Simulation summary

monoclinic Mn₅FeO₁₂ in C2/m by r²SCAN+U+rVV10 -> gap slope with pressure -6.9 meV/GPa, calculated gap slope with log volume 0.30 eV, log moment slope with log volume 0.11, hydrostatic bulk modulus 44.3 GPa
tetragonal SrMg₃SiN₄ in I4₁/a by r²SCAN -> gap slope with pressure 52.5 meV/GPa, calculated gap slope with log volume -6.76 eV, calculated least direct gap slope with log volume -7.13 eV, hydrostatic bulk modulus 129 GPa